DFT results

| formula | case | functional | remark | N_s↑ − N_s↓ in the atom's PAW sphere [electrons] | p contribution to the atom's net spin in its projector augmented-wave (PAW) sphere [electrons] |
|---|---|---|---|---|---|
| low-density a-InGaZnO4 (ρ = 5.53 g/cm³) | O atom (neighbours In at 2.03 Å (which has 4 O), In at 2.07 Å (5 O), In at 2.18 Å (6 O); 3.32 Å from the defect) at an O vacancy (charge +1; the missing O was bonded to 2 In and 2 Zn; nearest metals In at 1.9 Å, In at 2.2 Å, Zn at 2.4 Å, Zn at 3.1 Å and Zn at 3.6 Å) | LAK on r²SCAN geometries | a learned potential made the glass; this form is never the stable one in HSE06 | 0.002 | 0.047 |